Simulation summary

When carbon in an interstitial position neighboring aluminum on a lattice site in diamond cubic Si (Fd-3m) (most stable configuration of each charge state) is calculated with DD-r²SCAN, the lowest eigenvalue of the elastic dipole tensor in charge state 0 (positive for lattice expansion) is -4.1 eV, the intermediate principal elastic dipole component, charge 0 (sign convention: positive = expansive) is 9.9 eV and the largest principal value of the elastic dipole tensor in charge state 0 (positive for lattice expansion) is 15.8 eV.
We ran RPBE ΔSCF on r²SCAN+rVV10 geometries on a surface Ru atom (bonded to 9 Ru, and to O of the adsorbate; level with the adsorbate-free surface's top heavy atom) beside reacted AlMe2(OiPr) (split into C4H10AlO (on Ru) and CH3 (on Ru)) on bare Ru(0001) (coverage 0.99 per nm²) (remark: its lab check passed, but had no case like this; other products may be lower) and found that its BE(Ru 3d5/2) relative to the Fermi edge with single-line experimental calibration is 279.93 eV and its Ru 3d5/2 chemical shift referenced to the substrate's own Ru 3d5/2 line is -0.07 eV.
We ran transition-state theory on CCSD(T)//PBE0-D3(BJ) on the gas-phase reaction SbBr3 + HF → SbFBr2 + HBr (remark: not checked against measurements; the barrier from the reactants' complex may be much higher) and found that its log10 of the pseudo-first-order rate constant in s⁻¹ at 100 Pa of co-reactant and 200 °C is -4.7, its log10 of the pseudo-first-order rate constant in s⁻¹ at 100 Pa of co-reactant and 300 °C is -3.4 and its log10 of the pseudo-first-order rate constant in s⁻¹ at 100 Pa of co-reactant and 400 °C is -2.4.
When an ordered monolayer of the thiol C18H38S (R-SH → RS* + ½ H2, R = octadecyl) on pristine (110) facet of Mo (3.58 molecules per square nanometre, with 1 in the computational cell) is calculated with rev-vdW-DF2 (remark: this kind of calculation missed its lab check; such tilts were far too large), the chain tilt θt away from the perpendicular to the surface is 50 °.